Compound  Space group  Case  Theory  Remark  Maximum zone-center phonon frequency (no LO-TO splitting) [cm⁻¹]
Mn2HfTiO6  R3  -  SevenNet-l3i5 (machine-learned potential)  without LO-TO splitting  640
MoS2  -  sheet, +1.2% biaxial strain in its plane  PET-OMat-S (machine-learned potential)  without LO-TO splitting  454